OH-terminated SiO2(101) (α-cristobalite, single silanols, 4.9 OH nm⁻²), etch step (*O)3SiF + HCl(g) + NH3(g) → (*O)2SiClF + *OH + NH3(g) (HCl breaking the Si-O back bond, with NH3 as the proton's relay), 1.63 nm² surface cell | HSE06-D3(BJ)//r2SCAN+rVV10 | computed initial thin-slab band gap including surface states 7.75 eV | slab valence band maximum (VBM) including surface states, relative to vacuum, before reaction -9.15 eV | E_LUMO − E_vac of the slab before reaction -1.40 eV | computed electronic gap of the thin product slab (surface states included, no gas-phase products present) 7.64 eV | position of the slab's highest occupied electronic level after the step and loss of any gaseous product (vacuum level set to zero) -9.09 eV | slab LUMO energy vs. vacuum after reaction, with any gas-phase product removed -1.45 eV
(110)-oriented silicon in which every top surface atom carries one H atom, etch step (*Si)(*SiH)2SiCl + HCl(g) → (*SiH)2SiCl2 + *SiH (HCl breaking the Si-Si back bond), 1.25 nm² surface cell | r2SCAN+rVV10 (remark: its k-points omit Γ, so the gap may be too wide) | computed initial thin-slab band gap including surface states 2.08 eV | computed band gap of the thin slab at the transition state, including surface states 1.63 eV | computed thin-slab band gap including surface states with the products adsorbed 2.11 eV
a-Si3N4 surface model with 4.3 NH2 sites and 4.3 NH sites per nm², etch step (*N)2SiF2 + HF(g) + H2O(g) → (*N)SiF3 + *NH + H2O(g) (HF breaking the Si-N back bond, with H2O as the proton's relay; once the site has reacted with 1 HF), cleavage of the 1.73 Å bond of the Si initially coordinated by F at 1.59 and 1.61 Å and N at 1.73 and 1.75 Å, cell area 1.16 nm² | HSE06-D3(BJ)//r2SCAN+rVV10 (remark: one patch of a glass that a learned potential made; one site of one small amorphous model; the surface is metastable, as it has a lower form) | computed initial thin-slab band gap including surface states 4.71 eV | slab valence band maximum (VBM) including surface states, relative to vacuum, before reaction -5.53 eV | E_LUMO − E_vac of the slab before reaction -0.82 eV | computed band gap of the thin slab at the transition state, including surface states 4.96 eV